nickel(II) oxide (#225) by PBE+U (remark: in its own antiferromagnetic order) => net spin moment 0.00 μB per atom